Compound  Case  Functional  Zero-point correction to the adsorption energy before reaction [eV]
pristine MgO(100) surface  ligand transfer O* + SOCl2 → O-SOCl* + Cl*, which hands Cl to a top Mg atom (originally bonded to 5 O), periodic surface cell, 1.41 nm² in area  r2SCAN+rVV10  0.04